At the mBEEF level, the (001) Ta<sub>2</sub>W surface in I4/mmm, No. 139 (9.8 Å film) shows a work function φ of 3.9 eV.

At the DFT-LDA level, N substituting for S (next to 3 Ge) in SnGe6S3Te4 in Cm (1 in 6) shows a theoretical energy gap between occupied and unoccupied states of 0.000 eV.

According to optPBE-vdW, Bi substituting for Te in Cu2CdGeSe3Te in Cm (1 in 4) (remark: doubtful: the moment doesn't fit the electron count, so bands are partly filled on this k-mesh) has a total spin moment m<sub>s</sub> of the cell of 0.501 μB and a highest spin magnetic moment among all atomic sites of 0.097 μB.

At the DFT (PBEsol) level, the (11-20) ordered Ba<sub>0.5</sub>Sr<sub>0.5</sub>Te surface in R3m, No. 160 (11.7 Å film) shows a surface energy of 0.5 J m⁻².

At the DFT-LDA level, the (11-20) Ba<sub>2</sub>H<sub>3</sub>I surface in P-3m1, No. 164 (6.7 Å film) (remark: doubtful: it includes the strain energy of another functional's geometry) shows a surface energy of 0.5 J m⁻².

According to hybrid DFT (HSE06), the (100) surface of LaInO in P4/nmm (4.0 Å film) has a theoretical E<sub>g</sub> of 0.0 eV.

At the MACE-MPA-0 (machine-learned potential) level, TiCoAl5 in P4/mmm shows a volume per atom of 15 Å3/atom.

At the DFT (PBEsol) level, Mn<sub>2</sub>FeCo in R3m, No. 160 shows a magnetic moment per atom of 0.3 μ_B/atom.

At the rMS-RPBEl level, As substituting for Ge in La4GeTe3 in Cmmm (1 in 4) shows an average DOS within approximately ±0.4 eV of the Fermi level of 0.469 states/eV per atom.

At the hybrid DFT (HSE06) level, a Ta dopant on an In site in rock-salt indium phosphide (1 in 16) shows an average DOS within approximately ±0.4 eV of the Fermi level of 0.264 states/eV per atom.

According to DFT (PBEsol), a Ni dopant on a Pt site (4-fold site) in Y<sub>2</sub>Pt<sub>3</sub>PdGe<sub>4</sub> in C222, No. 21 (1 in 9) has an average DOS within approximately ±0.4 eV of the Fermi level of 0.483 states/eV per atom.

At the r²SCAN+D3(BJ) level, a neutral Se vacancy (site 1 of 3) in HfPt<sub>4</sub>S<sub>4</sub>Se<sub>6</sub> in C2/m, No. 12 (30-atom cell) shows an avg. 1NN radial relaxation around the defect (+ outward, − inward) of -0.013 Å and a maximum host-atom displacement of 0.196 Å.

According to SOGGA, Ge substituting for S (site 3 of 3) in Cu3SbS4 in Pmn21 (1 in 16) (remark: doubtful: it includes the strain energy of another functional's geometry) has an energy of substitution of 1.2 eV.

At the DFT (PBEsol) level, a (11-20)-oriented surface of CsIBr<sub>2</sub> (cesium dibromoiodide) in R-3m, No. 166 (6.4 Å film) shows an IP of 6.2 eV.

At the MVS level, a Cr dopant on a W site in W<sub>2</sub>B (ditungsten boride) in I4/mcm, No. 140 (1 in 16) shows an average DOS within approximately ±0.4 eV of the Fermi level of 0.503 states/eV per atom.

At the DFT (PBEsol) level, a neutral Au vacancy (site 4 of 5) in Au5GaSn4 in P1 (30-atom cell) shows an average DOS within approximately ±0.4 eV of the Fermi level of 0.396 states/eV per atom.

At the DFT (PBEsol) level, YBiNb<sub>2</sub>O<sub>8</sub> in I-4, No. 82 shows an E<sub>f</sub> of -2.7 eV per atom.

At the optB86b-vdW level, a Sb dopant on a Si site in Co<sub>3</sub>Si<sub>2</sub> in P-3m1, No. 164 (1 in 12) (remark: doubtful: it includes the strain energy of another functional's geometry) shows an energy of substitution of 2.3 eV.

At the hybrid DFT (HSE06) level, a Ni dopant on a Cu site in chalcopyrite copper aluminum diselenide (25% Ni) shows a lattice parameter a of 5.667 Å, a unit-cell edge length c of 10.92 Å, a ⟨d<sub>NN</sub>⟩ (dopant site, 4-fold coordination) of 2.439 Å and a change in cell volume per atom of -0.038 %.

According to HISS, the (10-10) CaCuBi surface in P-62m, No. 189 (12.4 Å film) (remark: doubtful) has a theoretical E<sub>g</sub> of 0.2 eV.

At the HSE06+D3 level, Y2CI2 in P-3m1 shows a conduction-band effective mass of 0.46 m_e.

At the hybrid DFT (HSE06) level, a Hg dopant on an Al site (next to 2 P and 2 Sb) in Al<sub>3</sub>P<sub>2</sub>Sb in I-4m2, No. 119 (1 in 15) shows a theoretical widest gap in the density of states around E<sub>F</sub> of 0.872 eV and a theoretical energy gap between occupied and unoccupied states of 0.000 eV.

According to DFT (PBEsol), neutral interstitial C in Sr<sub>3</sub>MgY<sub>3</sub>S<sub>8</sub> in R-3m, No. 166 (30-atom cell, from the pure elements) has an energy of formation of 3.6 eV.

According to HSE12s, the (110) surface of Nb2CN in Cmc21 (4.1 Å film) (remark: doubtful: it includes the strain energy of another functional's geometry) has a surface energy of 2.6 J m⁻².